According to non-SCC DFTB (tight binding), B1 SiC has a total energy with respect to the P63mc structure (form 1) of 896.7 meV atom⁻¹.

According to r2SCAN, 15R-ZnS in R3m, rhombohedral has a total energy with respect to the P63mc structure (form 1) of 0.28 meV atom⁻¹.

According to RPBE, rock-salt ZnTe (remark: doubtful: it includes the strain energy of another functional's geometry) has a total energy with respect to the P63mc structure (form 1) of 332.6 meV atom⁻¹.

According to RPBE, ZrC in R3m (remark: doubtful: it includes the strain energy of another functional's geometry) has a total energy with respect to the P63mc structure (form 1) of 15.70 meV atom⁻¹.

According to WC, wurtzite HgS in P63mc, hexagonal (initial structure: wurtzite) (remark: doubtful: it includes the strain energy of another functional's geometry) has a total energy with respect to the P63mc structure (form 1) of 0.47 meV atom⁻¹.